Computed values

Within r2SCAN, InGe₂SbTe₅ in No. 156 is found to have a mean screening shift of Ge 3d5/2 of -0.08 eV.